Sr2OI2 (space group Ibam)
functional: r2SCAN+rVV10
ΔE$_f$: -2.43 eV/atom

ScAcSe$_2$ (space group R3m, #160)
functional: r2SCAN
ΔE$_f$: -1.91 eV/atom

AuGeSb$_2$Se$_5$ (space group P2/m, #10)
functional: r2SCAN+rVV10
ΔE$_f$: -0.18 eV/atom

Rb$_2$C$_6$H (space group R$\bar{3}$m, #166)
functional: r2SCAN+rVV10
ΔE$_f$: -0.10 eV/atom

TaScSr$_2$O$_6$ (space group C2/m, #12)
functional: r2SCAN
ΔE$_f$: -3.50 eV/atom

Cu$_2$Si$_3$P$_5$ (space group C2, #5)
functional: r2SCAN
ΔE$_f$: -0.24 eV/atom

chalcopyrite CdSnAs2 (space group I-42d)
functional: r2SCAN
ΔE$_f$: -0.20 eV/atom
lab value: formation enthalpy -60.7 kJ/mol

barium orthotellurate (space group C2/c, #15)
functional: r2SCAN
ΔE$_f$: -2.50 eV/atom